Computed values

Formula & Case & Theory & Remark & Result \\
\hline
gas-phase formation of Ta(C$_{2}$H$_{5}$)(CH$_{3}$)$_{3}$Cl and Zn(C$_{2}$H$_{5}$)Cl from Ta(CH$_{3}$)$_{3}$Cl$_{2}$ and Zn(C$_{2}$H$_{5}$)$_{2}$ via ligand exchange & - & ωB97M-V//ωB97X-D3(BJ) & not checked against measurements & ΔH$_{r}$(T = 298 K) 22.1 kJ mol⁻¹; reaction free energy ΔG at 100 °C and 1 bar 16.3 kJ mol⁻¹; reaction free energy ΔG at 200 °C and 1 bar 14.2 kJ mol⁻¹; reaction free energy ΔG at 300 °C and 1 bar 12.1 kJ mol⁻¹; reaction free energy ΔG at 400 °C and 1 bar 9.8 kJ mol⁻¹ \\
gas-phase oxidative addition Mo(EtCp)2 + SiH4 → MoH(EtCp)2(SiH3) & - & r²SCAN-D4//ωB97X-D3(BJ) & the same calculation in ωB97M-V missed its lab check on transition metals' reaction enthalpies & ΔH$_{r}$(T = 298 K) -144.1 kJ mol⁻¹ \\
gas-phase abstraction reaction between Cu(Me-amd) and NH$_{2}$ producing Cu(CH$_{3}$NC(CH$_{2}$)NCH$_{3}$) plus NH$_{3}$ & Me-amd: N,N'-dimethylacetamidinate & r²SCAN-D4//ωB97X-D3(BJ) & the same calculation in ωB97M-V missed its lab check on transition metals' reaction enthalpies & ΔH$_{r}$(T = 298 K) -52.0 kJ mol⁻¹ \\
gas-phase reaction of the precursor Rh(hfac)(CO)$_{2}$ with the co-reactant SiH$_{2}$Cl$_{2}$, giving RhH(SiHCl$_{2}$)(hfac)(CO)$_{2}$ by oxidative addition & hfac: hexafluoroacetylacetonate & r²SCAN-D4//ωB97X-D3(BJ) & the same calculation in ωB97M-V missed its lab check on transition metals' reaction enthalpies & ΔH$_{r}$(T = 298 K) -16.0 kJ mol⁻¹ \\
gas-phase protolysis Pt(MeCp)(CH3)2F + HF → Pt(MeCp)(CH3)F2 + CH4 & - & r²SCAN-D4//ωB97X-D3(BJ) & the same calculation in ωB97M-V missed its lab check on transition metals' reaction enthalpies & ΔH$_{r}$(T = 298 K) 5.1 kJ mol⁻¹ \\
gas-phase addition reaction of RuOF$_{4}$ with HF giving Ru(OH)F$_{5}$ & - & r²SCAN-D4//ωB97X-D3(BJ) & not checked against measurements; spin-contaminated & ΔH$_{r}$(T = 298 K) 24.2 kJ mol⁻¹ \\
insertion channel of the gas-phase SiH2 + RuCl4 reaction leading to Ru(SiH2Cl)Cl3 & - & r²SCAN-D4//ωB97X-D3(BJ) & the same calculation in ωB97M-V missed its lab check on transition metals' reaction enthalpies; a ground state's spin is unsure & ΔH$_{r}$(T = 298 K) -379.9 kJ mol⁻¹ \\
gas-phase ligand exchange Cu(P(CH3)3)(acac) + AlCl3 → Cu(P(CH3)3)Cl + Al(acac)Cl2 & acac: acetylacetonate & r²SCAN-D4//ωB97X-D3(BJ) & not checked against measurements & ΔH$_{r}$(T = 298 K) -176.6 kJ mol⁻¹ \\
WO(OH)3Cl + H2O → WO(OH)4 + HCl (gas-phase protonolysis) & - & ωB97M-V//ωB97X-D3(BJ) & this method missed its lab check on transition metals' reaction enthalpies & ΔH$_{r}$(T = 298 K) 22.3 kJ mol⁻¹; reaction free energy ΔG at 100 °C and 1 bar 23.2 kJ mol⁻¹; reaction free energy ΔG at 200 °C and 1 bar 23.2 kJ mol⁻¹; reaction free energy ΔG at 300 °C and 1 bar 23.2 kJ mol⁻¹; reaction free energy ΔG at 400 °C and 1 bar 23.0 kJ mol⁻¹ \\
gas-phase formation of BCl(CH$_{3}$)$_{2}$ and Al(CH$_{3}$)$_{2}$Cl from BCl$_{2}$CH$_{3}$ and Al(CH$_{3}$)$_{3}$ via ligand exchange & - & PW6B95-D3(BJ)//ωB97X-D3(BJ) & not checked against measurements & ΔH$_{r}$(T = 298 K) -96.0 kJ mol⁻¹ \\
gas-phase formation of BHBr$_{2}$ and GeH$_{3}$Br from BBr$_{3}$ and GeH$_{4}$ via ligand exchange & - & r²SCAN-D4//ωB97X-D3(BJ) & not checked against measurements & ΔH$_{r}$(T = 298 K) -7.5 kJ mol⁻¹ \\
gas-phase addition Mo((CH3)3CN)2Cl2 + Si2H6 → Mo(SiH3NC(CH3)3)((CH3)3CN)(SiH3)Cl2 & - & r²SCAN-D4//ωB97X-D3(BJ) & not checked against measurements & ΔH$_{r}$(T = 298 K) -35.9 kJ mol⁻¹ \\